[DFT-PBEsol] PbHfSiO5 (C2/c), +0.75% biaxial strain in the (100) plane: calculated Eg = 3.4 eV
[DFT-HSE06] LaCoPtSi2 (P4/nmm), spins ferromagnetic: calculated Eg = 0.0 eV
[vdW-DF-C09] Ti2Ir2Co2CdGa (P-4m2): average volume per atom = 14 Å3/atom
[DFT-r2SCAN] InAl3N2As2 (Cmm2) (remark: doubtful: it relaxed to a cell whose proportions differ from the given one's by over 8%): E_f = -0.6 eV atom⁻¹